formula & space group & case & method & remark & lowest Γ-point phonon frequency excluding acoustic modes (imaginary reported as negative) [cm-1] \\
\hline
Hf1 O1 Sn1 & P3m1, No. 156 & - & HSE & - & 67.02 \\
Rh1 Sc1 Te1 & F-43m, No. 216 & (001) biaxial strain, ε = +2.25% & rev-vdW-DF2 & - & 158.4 \\
Mg3 Sc4 Zr1 & P4/mmm, No. 123 & - & PET-OMat-S (machine-learned potential) & - & 65.57 \\
RbLiZnF6 & P312 & on the lattice of RbLiHgF6 & HSE & doubtful: a missing or small moment may come from starting with too little spin, or none & -440.6 \\